DFT results

formula & theory & remark & segregation energy from its most stable site in bulk Cu (negative if bound) [eV] \\
\hline
B diffusion along the Σ11 (113)[1-10] symmetric tilt grain boundary in fcc Cu & GGA-PBEsol & the same calculation in r2SCAN missed its lab check & -1.23 \\